Calculations on Ga2CuTa in P4/mmm, #123 with r2SCAN meta-GGA yield a single-crystal elastic constant C13 of 109.0 GPa, a single-crystal elastic constant C33 of 269.9 GPa, a single-crystal elastic constant C44 of 83.51 GPa, a VRH Poisson's ratio of 0.278, an isotropic aggregate VP of 4.983 km/s and a transverse acoustic velocity vT in polycrystalline form of 2.765 km/s.

Calculations on Ba2GaO3Cl in P4/nmm with GGA-PBEsol yield a single-crystal elastic constant C13 of 41.06 GPa, a single-crystal elastic constant C33 of 81.22 GPa, a single-crystal elastic constant C44 of 33.44 GPa, a VRH Poisson's ratio of 0.274, an isotropic aggregate VP of 4.502 km/s and a transverse acoustic velocity vT in polycrystalline form of 2.513 km/s.

With GGA-PBEsol, we obtain for ordered Rb0.5K1.5O in P-4m2, #115 a single-crystal elastic constant C13 of 11.85 GPa, a single-crystal elastic constant C33 of 66.07 GPa, a single-crystal elastic constant C44 of 6.22 GPa, a VRH Poisson's ratio of 0.323, an isotropic aggregate VP of 3.970 km/s and a transverse acoustic velocity vT in polycrystalline form of 2.030 km/s.

With GGA-PBEsol, we obtain for Ga2YLa in P4/mmm, #123 a single-crystal elastic constant C13 of 52.86 GPa, a single-crystal elastic constant C33 of 93.51 GPa, a single-crystal elastic constant C44 of 50.06 GPa, an unscreened plasma energy averaged over polarisation directions of 3.745 eV, a ħω_p,ab of 4.034 eV and a c-axis unscreened plasma energy of 3.086 eV.

Calculations on AlLaLi2O4 in I-42m, #121 with optB88-vdW yield a single-crystal elastic constant C13 of 78.43 GPa, a single-crystal elastic constant C33 of 139.0 GPa, a single-crystal elastic constant C44 of 50.39 GPa, a VRH Poisson's ratio of 0.299, an isotropic aggregate VP of 6.514 km/s and a transverse acoustic velocity vT in polycrystalline form of 3.488 km/s.

With GGA-PBEsol, we obtain for ordered K0.5Na0.5CuTe in P-3m1, #164 a single-crystal elastic constant C13 of 13.09 GPa, a single-crystal elastic constant C33 of 31.47 GPa, a single-crystal elastic constant C44 of 13.03 GPa, a VRH Poisson's ratio of 0.254, an isotropic aggregate VP of 3.569 km/s and a transverse acoustic velocity vT in polycrystalline form of 2.051 km/s.

With GGA-PBEsol, we obtain for AlPdLa in P-6m2, #187 a single-crystal elastic constant C13 of 60.69 GPa, a single-crystal elastic constant C33 of 71.67 GPa, a single-crystal elastic constant C44 of 18.98 GPa, an unscreened plasma energy averaged over polarisation directions of 4.562 eV, a ħω_p,ab of 4.764 eV and a c-axis unscreened plasma energy of 4.128 eV.

Calculations on CuPt2Hf in I4/mmm, #139 with HSE06 hybrid DFT yield a single-crystal elastic constant C13 of 171.3 GPa, a single-crystal elastic constant C33 of 319.6 GPa, a single-crystal elastic constant C44 of 105.6 GPa, a VRH Poisson's ratio of 0.321, an isotropic aggregate VP of 4.378 km/s and a transverse acoustic velocity vT in polycrystalline form of 2.250 km/s.